Computed values

1. a free-standing (001) film of 6 cation layers cut from tetragonal (P42/nmc) Hf0.5Zr0.5O2, indexed on a 3.6 × 3.6 × 5.2 Å cell, Hf and Zr in alternate planes, with 3 H2O taken up on each face per 26 Å² cell: r2SCAN+rVV10 (remark: not checked against measurements; the film left that phase as it relaxed, and what it became depends on the search) distance between cation planes 1 and 2, counting inward from the surface (average of top and bottom faces) 2.628 Å, distance between cation planes 2 and 3, counting inward from the surface (average of top and bottom faces) 2.621 Å, distance between cation planes 3 and 4, counting inward from the surface (average of top and bottom faces) 2.606 Å
2. freestanding HfO2 membrane with (010) faces and 2 cation layers, derived from the monoclinic P21/c polymorph, no adsorbates: r2SCAN+rVV10 (remark: not checked against measurements; it may have no barrier to the lower form; only metastable) distance between cation planes 1 and 2, counting inward from the surface (average of top and bottom faces) 2.451 Å
3. free-standing ZrO2 slab (parent phase: tetragonal P42/nmc, orientation: (100), cation layers: 16), Miller indices referred to a 3.6 × 3.6 × 5.2 Å cell, clean surface: r2SCAN+rVV10 (remark: not checked against measurements) distance between cation planes 1 and 2, counting inward from the surface (average of top and bottom faces) 1.209 Å, distance between cation planes 2 and 3, counting inward from the surface (average of top and bottom faces) 2.369 Å, distance between cation planes 3 and 4, counting inward from the surface (average of top and bottom faces) 1.492 Å, distance between cation planes 4 and 5, counting inward from the surface (average of top and bottom faces) 2.021 Å, distance between cation planes 5 and 6, counting inward from the surface (average of top and bottom faces) 1.664 Å, distance between cation planes 6 and 7, counting inward from the surface (average of top and bottom faces) 1.890 Å
4. a free-standing (100) film of 6 cation layers cut from θ (C2/m) Al2O3, indexed on a 11.8 × 2.9 × 5.6 Å cell, 2×1 cell, with 3 H2O taken up on each face per 33 Å² cell: r2SCAN+rVV10 (remark: not checked against measurements) distance between cation planes 1 and 2, counting inward from the surface (average of top and bottom faces) 2.843 Å, distance between cation planes 2 and 3, counting inward from the surface (average of top and bottom faces) 2.864 Å, distance between cation planes 3 and 4, counting inward from the surface (average of top and bottom faces) 2.842 Å
5. substrate-free TiO2 film (tetragonal rutile, P42/mnm) with (100) orientation and 6 layers of cations, (2×2) cell, NH-for-O substitution at a coverage of 3 per 54 Å² on each side: r2SCAN+rVV10 (remark: not checked against measurements; sensitive to the arrangement of H) cation interlayer distance d_1,2, counted from the higher-vacuum-level face 2.196 Å, cation interlayer distance d_2,3, counted from the higher-vacuum-level face 2.319 Å, cation interlayer distance d_3,4, counted from the higher-vacuum-level face 2.286 Å, cation interlayer distance d_4,5, counted from the higher-vacuum-level face 2.321 Å, cation interlayer distance d_5,6, counted from the higher-vacuum-level face 2.195 Å